Calculated properties

GAM gives a substitutional Pt impurity at the vanadium site (Pt_{V}) in spinel VMg2O4 (1 in 4) a N(E) within ~0.4 eV of EF of 0.451 states/eV per atom, a spin polarization around the Fermi energy of 42.32 %, a cell spin magnetic moment of 1.661 Bohr magnetons and a maximum local spin moment of 0.759 Bohr magnetons.
LDA gives Sc4CS3 (Cmmm) a N(E) within ~0.4 eV of EF of 0.309 states/eV per atom.
WC gives As substituting for Si (next to 2 Nb, 4 Pd and 3 Ti) in TiNbPd2Si2 (Pmn21) (25% As) (remark: doubtful: the average over energy may be far from the value at the Fermi level itself, and can even change the other way) a N(E) within ~0.4 eV of EF of 0.613 states/eV per atom.
r²SCAN gives a substitutional In impurity at the Ga site (InGa) in GaZnMn2 (#123) (1 in 8) a N(E) within ~0.4 eV of EF of 0.565 states/eV per atom, a spin polarization around the Fermi energy of -35.40 %, a cell spin magnetic moment of 55.25 Bohr magnetons and a maximum local spin moment of 3.636 Bohr magnetons.
r2SCAN+SOC predicts that In6Se3S5 (#160) has a N(E) within ~0.4 eV of EF of 0.323 states/eV per atom.
HSE predicts that AlInAg6 (#123) has a N(E) within ~0.4 eV of EF of 0.268 states/eV per atom.
r²SCAN gives the neutral C vacancy (VC) in Si5C (#164) (36-atom cell) a N(E) within ~0.4 eV of EF of 0.140 states/eV per atom.
BEEF-vdW gives Pu4SO3F4 (#121) (remark: doubtful) a N(E) within ~0.4 eV of EF of 1.361 states/eV per atom and a spin polarization around the Fermi energy of 100 %.